Simulation summary

Compound & Symmetry & Case & Theory & Remark & Result \\
\hline
chalcopyrite ZnSiN2 & - & - & HISS & - & theoretical smallest valence-to-conduction band gap at the same k-point 5.467 eV \\
CsCl-type CoSi & Pm-3m & -2.25% biaxial strain in the (001) plane & GW (G0W0@PBE) & - & theoretical electronic band gap 0.00 eV \\
Ca2PtIn & P4/mmm & - & r²SCAN & - & cell volume per atom 24.3 Å^3/atom \\
Na2LiTlI4 & Cmmm & biaxially strained by +1% in the (010) plane & PET-MAD-S 1.6 (machine-learned potential) & - & E_strained − E_unstrained 0.794 meV per atom; mean biaxial stress (tension positive) 0.367 GPa \\
Ti3Ir2NiAl3 & P-62m & biaxially strained by +3% in the (0001) plane & r²SCAN & - & cell volume per atom 15.2 Å^3/atom \\
In5AlN4As2 & P3m1 & - & LDA & - & average DOS within approximately ±0.4 eV of the Fermi level 0.169 states/eV per atom \\
Ta2VFe2Co & C2/m & - & r²SCAN+rVV10 & doubtful & theoretical electronic band gap 0.00 eV \\
K2SnPbF6 & Pm & - & LDA & doubtful & CBM effective mass 1.04 m0 \\